Computed values

gas-phase dissociation HfF2(NMe2) → HfF2 + NMe2 by PBE0-D3(BJ)//ωB97X-D3(BJ) (remark: not checked against measurements; the spin-orbit correction may lower a closed shell slightly too much) → bond dissociation energy at 0 K 4.02 eV
a free-standing (001) film of 6 cation layers cut from polar orthorhombic (Pca21) ZrO2, polar axis c, in-plane lattice relaxed, with areas as cut, bare, faces named by its polarization as cut by r²SCAN+rVV10 (remark: not checked against measurements; the film left that phase as it relaxed, and what it became depends on the search) → mean bond length in cation layer 1 (counted from the polarization's positive face) 2.075 Å, mean bond length in cation layer 2 (counted from the polarization's positive face) 2.119 Å, mean bond length in cation layer 3 (counted from the polarization's positive face) 2.129 Å, mean bond length in cation layer 4 (counted from the polarization's positive face) 2.129 Å, mean bond length in cation layer 5 (counted from the polarization's positive face) 2.119 Å, mean bond length in cation layer 6 (counted from the polarization's positive face) 2.075 Å
amorphous phase of In-Ga-Zn-O with 5:1:6 cation stoichiometry, Ga atom (bonded to 4 O; 2.67 Å from the defect) at an O vacancy (charge +2; the missing O was bonded to 1 In, 1 Ga and 1 Zn; nearest metals Zn at 2.4 Å, Ga at 2.7 Å, In at 2.8 Å, Zn at 3.2 Å and Zn at 3.3 Å) by LAK on r²SCAN geometries (remark: such values missed their lab check; a learned potential made the glass) → quadrupole coupling C_Q of ⁷¹Ga 32.2 MHz
amorphous SiO2 with 4.1 OH/nm², butyl(dimethylamino)dimethylsilane adsorbed, 1.45 nm² surface unit cell by optB88-vdW//r²SCAN+rVV10 (remark: not checked against measurements; one patch of a glass that a learned potential made; the slab has a lower form) → molecular adsorption energy (negative if bound) -1.47 eV
β-Si3N4(0001) with 6.0 OH and 6.0 NH per nm², reaction Mo(CO)6 → Mo(CO)5* + CO, 1.50 nm² cell, gas at 10 Pa by transition-state theory on optB88-vdW//r²SCAN+rVV10 (remark: r2SCAN+rVV10 missed its lab check on sticking probabilities; the slab has a lower form) → log10 of the net rate per site in s⁻¹, ignoring competing reactions (150 °C) -9.7, log10 of the net rate per site in s⁻¹, ignoring competing reactions (250 °C) -7.9, log10 of the net rate per site in s⁻¹, ignoring competing reactions (350 °C) -6.6, log10 of the net rate per site in s⁻¹, ignoring competing reactions (450 °C) -5.6
m-HfO2(001)/a-SiO2 heterostructure, O atom (bonded to 2 Si at 1.63 to 1.64 Å with an angle of 134°; 5.4 Å from the defect's centre; 3.6 Å into the amorphous SiO2 from the interface) at an O vacancy (charge 0; 0.5 Å into the monoclinic HfO2 from the interface) in a stack by r²SCAN ΔSCF on HSE06 geometries (remark: atoms' shifts narrowly missed their lab check; one small model of the interface; includes this model's interface dipole) → core-level O 1s binding-energy shift (relative to the mean line inside the monoclinic HfO2 without the defect) 1.66 eV
low-density non-crystalline InGaZnO4 (mass density 5.53 g/cm³), non-defective by HSE06 on r²SCAN geometries (remark: such values missed their lab check; a learned potential made the glass) → mean size of the quadrupole coupling C_Q of ⁶⁷Zn (highest of 8 quenched samples) 27.7 MHz, scatter (1σ) of the mean size of the quadrupole coupling C_Q of ⁶⁷Zn (over 8 quenched samples) 1.9 MHz, mean size of the quadrupole coupling C_Q of ⁷¹Ga (mean over 8 quenched samples) 16.9 MHz, mean size of the quadrupole coupling C_Q of ⁷¹Ga (lowest of 8 quenched samples) 15.1 MHz, mean size of the quadrupole coupling C_Q of ⁷¹Ga (highest of 8 quenched samples) 18.2 MHz, scatter (1σ) of the mean size of the quadrupole coupling C_Q of ⁷¹Ga (over 8 quenched samples) 1.0 MHz
unmodified β-Ga2O3(010) surface, reaction Ga(Me2amd)* + H(Me2amd)(g) → Ga(Me2amd)2* + H* (on O) (Me2amd = N,N'-dimethylacetamidinate) at a top Ga atom (originally bonded to 3 O), surface unit cell of 1.37 nm² by r²SCAN+rVV10 (remark: not checked against measurements; a state may be metastable; the surface is metastable, as it has a lower form) → reaction energy of the ligand's uptake -2.43 eV
OH-terminated a-WO3 (4.1 OH/nm²) as a model for tungsten native oxide, reaction HfCp(NMe2)3 → Hf(C5H5)(NMe2)2* + NMe2* (HfCp(NMe2)3 = (cyclopentadienyl)tris(dimethylamido)hafnium), A = 1.46 nm², P = 10 Pa by transition-state theory on optB88-vdW//r²SCAN+rVV10 (remark: r2SCAN+rVV10 missed its lab check on sticking probabilities; one patch of a glass that a learned potential made; the product can fall back, so it assumes a further step that takes 1 s; with estimated vibrations) → log10 of the net rate per site in s⁻¹, ignoring competing reactions (150 °C) 1.8, log10 of the net rate per site in s⁻¹, ignoring competing reactions (250 °C) 0.2, log10 of the net rate per site in s⁻¹, ignoring competing reactions (350 °C) -2.6, log10 of the net rate per site in s⁻¹, ignoring competing reactions (450 °C) -4.7
N-adsorbed Mo(100) (θ = 2.5 N/nm², initially adsorbate-free surface), surface unit cell of 0.79 nm² by r²SCAN+rVV10 (remark: r2SCAN+rVV10's magnetism here may be an artefact) → mean Bader charge before the modification (surface Mo bonded to 1 N of the added atoms) -0.05 e, mean Bader charge after the modification (surface Mo bonded to 1 N of the added atoms) 0.25 e, mean length of the intact back bonds to Mo before the modification (surface Mo bonded to 1 N of the added atoms) 2.706 Å, mean length of the intact back bonds to Mo after the modification (surface Mo bonded to 1 N of the added atoms) 2.767 Å
reaction Ni(Me-amd)* → Ni* + Me-amd* on Al/Ni-terminated NiAl(110) precovered with 4.3 CN per nm², 0.94 nm² cell, Me-amd: N,N'-dimethylacetamidinate by harmonic transition-state theory on RPBE//rev-vdW-DF2 (remark: the surface itself rearranges; the saddle has no imaginary mode on a rigid slab; the layer rearranges into a higher form than its reference, and a lower one may exist; the search may have missed a lower arrangement of the layer) → log10 of the forward rate constant in s⁻¹ (200 °C) 10.1, log10 of the forward rate constant in s⁻¹ (300 °C) 10.4, log10 of the forward rate constant in s⁻¹ (400 °C) 10.7
the product complex of the gas-phase reaction CH3C(O)OH + Si(OH)3(Si(OH)3) → SiH(OH)3 + Si(OH)3(OC(O)(CH3)), singlet; second reactant: a molecular model of an oxygen vacancy, which is an Si-Si bond; surface modeled: silica by ωB97X-D3(BJ) → H-O distance (bond that the reaction breaks) 5.73 Å, H-O Mayer bond order (bond that the reaction breaks) 0.00, Si-Si distance (bond that the reaction breaks) 4.48 Å, Si-Si Mayer bond order (bond that the reaction breaks) 0.00, H-Si distance (bond that the reaction forms) 1.48 Å, H-Si Mayer bond order (bond that the reaction forms) 0.96
bare Ru(0001), C atom (in C2H5Ga; bonded to 3 H and C) of reacted GaEt3 (split into C2H5Ga (on Ru) and 2 × C2H5 (on Ru)), coverage 0.99 per nm² by r²SCAN ΔSCF on r²SCAN+rVV10 geometries (remark: not checked against measurements; other products may be lower) → initial-state part of the C 1s shift (relative to C bonded to 3 H and C in gaseous GaEt3, after adding the adsorbate-free surface's work function) 1.16 eV
one V atom on free-standing pristine monolayer 1T-PtSe2, where it lands by r²SCAN+rVV10 → Bader charge of V 1.15 e, Hirshfeld moment of V 2.66 μB, net spin moment 3 μB, shortest V-Se distance 2.41 Å, shortest V-Pt distance 2.50 Å
As2Se3 (C2/m), W on As's site, on the 4i site with 6 Se neighbours at a mean 2.68 Å by r²SCAN+rVV10 → Bader charge of the W atom (defect charge +3) 1.54 e, Bader charge of the W atom (defect charge +1) 1.40 e, Bader charge of the W atom (defect charge 0) 1.41 e, Bader charge of the W atom (defect charge -4) 1.18 e
bare Si(100), with buckled dimers (p(2×2)), surface Si atom (bonded to 3 Si, and to As of the adsorbate; 0.5 Å below the adsorbate-free surface's top heavy atom) beside intact adsorbed AsH3, coverage 0.85 per nm² by PBEsol ΔSCF on r²SCAN+rVV10 geometries (remark: its lab check passed, but had no case like this; at best metastable, as a reacted form is lower) → core-level Si 2p3/2 binding energy (from the vacuum level of the adsorbate-free surface, calibrated to one measured line) 104.94 eV, core-level Si 2p3/2 binding-energy shift (relative to the substrate's own line) 0.60 eV